Calculated properties

## the first transition state in the aqueous cleavage of the Ga-N bond of Ga(OH)2(H2O)-NHGa(OH)2(H2O) (a cluster model of GaN) by oxalic acid, 3 further explicit waters, etchant at 1 mol/L, a path on which the metal first binds the new group; at this point: Ga-O forms
ωB97M-V/SMD//B3LYP-D4 results
remark: the vibrations don't confirm a saddle
Wiberg index of the scissile Ga–N bond to the leaving group: 0.57
IAO charge on the central Ga atom: 1.39 e
partial charge on the leaving nitrogen from intrinsic atomic orbital analysis: -0.95 e
WBI(Ga–O, forming): 0.08

## first transition state (TS1) along the pathway by which H2SO4 breaks the Ga–N bond of Ga(OH)2(H2O)-NHGa(OH)2(H2O) (a cluster representing GaN) in water, 3 further explicit waters, etchant at 1 mol/L, its parts already together, a path on which the metal first binds the new group; at this point: Ga-O forms and H transfer
ωB97M-V/SMD//B3LYP-D4 results
remark: the vibrations don't confirm a saddle
Wiberg index of the scissile Ga–N bond to the leaving group: 0.52
IAO charge on the central Ga atom: 1.36 e
partial charge on the leaving nitrogen from intrinsic atomic orbital analysis: -0.95 e
WBI(Ga–O, forming): 0.08